Calculated properties

Formula, Space group, Case, Theory, Remark, Result
C12H20CoN2O12, No. 12, -, HLE16, -, largest spin moment on one atom 2.696 μB
hexagonal Gd2O3, P-3m1, -, PBEsol+SOC, -, "largest spin moment on one atom 6.736 μB; largest orbital moment on one atom, in size 0.016 μB"
MnGe4S5, I4, spins alternating (001) planes, CAM-B3LYP, -, largest spin moment on one atom 4.506 μB
C6H8Cl6Cu2N4, P-1, "-2.4% biaxial strain in the (001) plane, other dimensions held", M11, not the ground state, largest spin moment on one atom 0.738 μB
Tb2Ba3O5Cl2, No. 139, +1.2% biaxial strain in the (110) plane, HSEsol, -, largest spin moment on one atom 5.858 μB
CrRuIrGa, R3m, +2% uniaxial strain along [1-100], r2SCAN, doubtful: the result may have an error that comes from the set-up or the analysis, largest spin moment on one atom 2.430 μB
C12H36Cl12O6S6Tc3, No. 2, -, vdW-DF-cx, -, largest spin moment on one atom 2.337 μB
CuCs2H4, No. 139, -, HSE06, -, largest spin moment on one atom 0.315 μB
RuLiO3, No. 14, -, r2SCAN0, doubtful, largest spin moment on one atom 0.622 μB
Sb2CrO2S3, No. 139, spins alternating (110) planes, HSE06, -, largest spin moment on one atom 2.976 μB
CuSiO3, No. 51, -1.6% biaxial strain in the (001) plane, PBE0, not the ground state, largest spin moment on one atom 0.750 μB
WMnPb2O6, No. 12, -, PBEsol+SOC, -, "largest spin moment on one atom 4.360 μB; largest orbital moment on one atom, in size 0.017 μB"
Sr3Cr2O8, R-3m, +1.5% uniaxial strain along [0001], HSE06, -, largest spin moment on one atom 1.130 μB
FeCaTeO6, No. 149, spins parallel, r2SCAN, doubtful: the cell isn't fully relaxed, largest spin moment on one atom 1.818 μB
MnCaBaO4, No. 107, +1.5% uniaxial strain along [001], PBEsol+U, -, largest spin moment on one atom 2.964 μB
CoK2F6, No. 225, -, HSE06, -, largest spin moment on one atom 0.999 μB